DFT results

Cs2 I2 Ni3 P2 [Fmm2, No. 42], +1% biaxial strain in (100), no Poisson relaxation by PBEsol (remark: doubtful) -> hole mass (harmonic mean over directions) 4.445 m_e
Al1 In2 O6 Y1 [R3, No. 146], uniaxial [0001] strain of -0.8% by PBE -> hole mass (harmonic mean over directions) 2.027 m_e, energy relative to the unstrained cell 0.423 meV/atom, uniaxial stress, positive in tension -1.369 GPa
LaCuOSe [P4/nmm], -0.5% biaxial strain in the (110) plane by PBEsol -> hole mass (harmonic mean over directions) 0.536 m_e, energy relative to the unstrained cell 0.445 meV/atom, mean in-plane stress, positive in tension -0.710 GPa [measured: LaCuOSe (P4/nmm): hole mass 1.6 m_e (1.7e+21 carriers per cm³, 298 K, Mg-doped, degenerate p-type, epitaxial film, free-carrier absorption)]
Be5 Cd3 Hg3 S12 Zn1 [P31m, No. 157], -4.5% biaxial strain in (0001), no Poisson relaxation by GLLB-SC -> hole mass (harmonic mean over directions) 0.522 m_e
rutile SnO2, at 12 gigapascals by GLLB-SC -> hole mass (harmonic mean over directions) 1.279 m_e
PbSi4C5 [R3m], +2.4% biaxial strain in the (0001) plane, other dimensions held by GFN1-xTB (tight binding) -> hole mass (harmonic mean over directions) 1.465 m_e, energy relative to the unstrained cell 19.32 meV/atom, mean in-plane stress, positive in tension 9.912 GPa
Ge1 Hf1 O4 [Cmmm, No. 65] by LDA (VWN) -> hole mass (harmonic mean over directions) 1.725 m_e
alpha-Ga2O3, uniaxial [1-100] strain of +1.5% by PBEsol (remark: doubtful) -> hole mass (harmonic mean over directions) 1.380 m_e
SnSiO4 [C2], +0.8% uniaxial strain along [010] by LDA (remark: doubtful) -> hole mass (harmonic mean over directions) 4.687 m_e
Mg2 O3 Zn1 [P-3m1, No. 164] by PBE -> hole mass (harmonic mean over directions) 1.083 m_e
Al1 As2 In2 P1 [Imm2, No. 44] by optB86b-vdW -> hole mass (harmonic mean over directions) 0.109 m_e
Cd1 Mo1 O6 Te1 [P-42_1m, No. 113], -4.5% biaxial strain in (001), no Poisson relaxation by rev-vdW-DF2 (remark: doubtful) -> hole mass (harmonic mean over directions) 1.749 m_e
Ga1 In3 Se4 [P3m1, No. 156], +2% (10-10) biaxial strain by PBE+D3(BJ) -> hole mass (harmonic mean over directions) 0.129 m_e, energy relative to the unstrained cell 3.590 meV/atom, mean in-plane stress, positive in tension 0.983 GPa
Ga2S2Te [I41md], +2.4% biaxial strain in the (001) plane by r2SCAN+D3(BJ) (remark: doubtful) -> hole mass (harmonic mean over directions) 1.905 m_e
Al3 In1 O6 [Cm, No. 8], at the lattice parameters of InGa3O6 by PBE -> hole mass (harmonic mean over directions) 5.804 m_e
F6 Ga1 K3 [Fm-3m, No. 225] by r2SCAN (remark: doubtful) -> hole mass (harmonic mean over directions) 5.459 m_e
Ge1 Si2 [C2/m, No. 12] by LDA -> hole mass (harmonic mean over directions) 0.215 m_e
Ag1 O2 Sc1 [P3m1, No. 156] by r2SCAN (remark: doubtful) -> hole mass (harmonic mean over directions) 2.952 m_e
Al2 O6 Sr1 Zr1 [I-42m, No. 121] by r2SCAN -> hole mass (harmonic mean over directions) 1.015 m_e
N8 Si3 Sn3 [C2, No. 5] by r2SCAN (remark: doubtful) -> hole mass (harmonic mean over directions) 1.532 m_e
Bi2 Se1 Te2, sheet, +1% in-plane biaxial strain by LDA -> hole mass (harmonic mean over directions) 0.509 m_e
PbZrO3 [Amm2], -1% uniaxial strain along [010] by PBE -> hole mass (harmonic mean over directions) 0.629 m_e, energy relative to the unstrained cell 0.862 meV/atom, uniaxial stress, positive in tension -1.715 GPa
O6 Sn1 Sr2 Ti1 [Fm-3m, No. 225] by rVV10 (remark: doubtful) -> hole mass (harmonic mean over directions) 1.105 m_e
Ge1 Si14 Sn1 [P-42m, No. 111] by PBE -> hole mass (harmonic mean over directions) 0.214 m_e
SrTiO3 [P63/mmc], +3.6% biaxial strain in the (0001) plane, other dimensions held by r2SCAN+D3(BJ) -> hole mass (harmonic mean over directions) 1.597 m_e, energy relative to the unstrained cell 35.31 meV/atom, mean in-plane stress, positive in tension 11.92 GPa
Ge8 S1 Se3 Te4 [Pm, No. 6], uniaxial [010] strain of +1.6% by LDA -> hole mass (harmonic mean over directions) 0.324 m_e
6H-ZnSe by PBE -> hole mass (harmonic mean over directions) 0.231 m_e [measured: ZnSe (zincblende, F-43m): hole mass 0.6 m_e]
Al2 O6 Sc1 Y1 [R32, No. 155] by PBE -> hole mass (harmonic mean over directions) 0.940 m_e
Ge3 N2 O3 [Cmc2_1, No. 36] by PBE (remark: doubtful) -> hole mass (harmonic mean over directions) 0.801 m_e
Nb1 O8 Ti2 Y1 [I-4, No. 82] by LDA -> hole mass (harmonic mean over directions) 1.746 m_e
InGa5P6 [Cm] by r2SCAN -> hole mass (harmonic mean over directions) 0.222 m_e
In1 Li1 Se1 Te1 [I2_12_12_1, No. 24], +1.5% (001) biaxial strain by PBE -> hole mass (harmonic mean over directions) 0.394 m_e, energy relative to the unstrained cell 1.184 meV/atom, mean in-plane stress, positive in tension 0.433 GPa